Simulation summary

formula & space group & functional & cell length a [Å] & b-axis lattice constant [Å] & unit-cell parameter c [Å] & volumetric mass density [g/cm^3] & mean NN distance [Å] & angle between the a and c axes of the conventional cell [°] \\
\hline
Ga4Al2SbPAs4 & C2 & PBEsol & 5.713 & 17.08 & 5.715 & 4.678 & 2.445 & 90.01 \\